Simulation summary

DFT (r2SCAN) gives an O atom (neighbours Zn at 1.95 Å (which has 4 O), Zn at 1.95 Å (4 O), Zn at 2.02 Å (4 O), Zn at 2.04 Å (4 O); 3.45 Å from the defect) at an O vacancy (charge 0; the missing O was bonded to 1 In, 1 Ga and 1 Zn; nearest metals Zn at 1.4 Å, Ga at 1.7 Å, In at 1.9 Å, Zn at 2.8 Å and Zn at 3.4 Å) in low-density a-InGaZnO4 model with ρ = 5.53 g·cm⁻³ (remark: not checked against measurements; a learned potential made the glass; with the core hole its sign may differ) an initial-state contribution to the O 1s binding energy shift from the average over O atoms in the defect-free film of 0.16 eV and a defect-induced initial-state shift in the O 1s binding energy of the same atom of -0.22 eV.